Computed values

Pnma TiB(101) on P-6m2 TaN(10-11)
functional: r2SCAN+rVV10
work of separation: 6.23 J/m²
shortest distance across: 2.02 Å
contact potential: -0.26 eV

CoGe (110) (C2/m)/TiSi2 (010) (Fddd) interface
functional: r2SCAN+rVV10
work of separation: 3.85 J/m²
shortest distance across: 2.24 Å
contact potential: 0.53 eV

Ir(001) on MgWO4(010) (wolframite structure)
functional: r2SCAN+rVV10 with HSE06 band edges
electron barrier: 1.10 eV

SiO2/Si(001):Se_Si, interface site, graded model, at a coverage of 1.69 × 10¹⁴ atoms cm⁻²
functional: HSE06
remark: another sort of site lies lower; a lone dopant may differ; an idealized interface; this method failed its lab check
segregation energy (from the interior of Si): -1.00 eV
potential step from the dopant (rise of SiO2's bands against Si's): -0.02 eV